We ran r2SCAN-D4/SMD//B3LYP-D4 with no outer waters on the aqueous conversion of [Mo(C6H6O7)(OH)2(H2O)] (distorted octahedral, triplet, ligand bound by 1 alcohol OH and 2 carboxyl O, protonated at carboxyl O and coordinated alcohol O) to [MoO(C6H6O7)(H2O)3] (octahedral, singlet, ligand bound by 1 alcohol O and 1 carboxyl O, protonated at carboxyl O ×2) (balanced by liquid water; ligand, in any protonation state: citrate) (remark: not checked against measurements) and found that its standard Gibbs free energy change at 25 °C is 34.5 kJ mol⁻¹.

When the aqueous conversion of [Ca(C2O4)(OH)(H2O)5]⁻ (pentagonal bipyramidal, singlet, ligand bound by 1 carboxyl O) to [Ca(C2O4)(OH)(H2O)3]⁻ (octahedral, singlet, ligand bound by 2 carboxyl O) (balanced by liquid water; ligand, in any protonation state: oxalate) is calculated with ωB97M-V/SMD//B3LYP-D4 with 12 explicit outer waters and a learned potential's vibrations (remark: not checked against measurements; unsure by about 10 kJ/mol), the standard Gibbs free energy change at 25 °C is 4.0 kJ mol⁻¹.

When the aqueous conversion of [MoO2(C2HO4)2(H2O)] (distorted octahedral, singlet, ligand bound by 3 carboxyl O, protonated at carboxyl O ×2) to [MoO2(C2HO4)2] (octahedral, singlet, ligand bound by 4 carboxyl O, protonated at carboxyl O ×2) (balanced by liquid water; ligand, in any protonation state: oxalate) is calculated with PBE0-D3(BJ)/SMD//B3LYP-D4 with no outer waters (remark: not checked against measurements), the standard Gibbs free energy change at 25 °C is -11.2 kJ mol⁻¹.

When the aqueous conversion of [Ru(C2H7NO)(OH)(H2O)4]⁺ (octahedral, singlet, ligand bound by 1 amine N, protonated at alcohol O) to [Ru(C2H6NO)(H2O)4]⁺ (octahedral, singlet, ligand bound by 1 alcohol O and 1 amine N) (balanced by liquid water; ligand, in any protonation state: ethanolamine) is calculated with LC-ωPBE-D3(BJ)/SMD//B3LYP-D4 with no outer waters (remark: not checked against measurements), the standard Gibbs free energy change at 25 °C is -9.8 kJ mol⁻¹.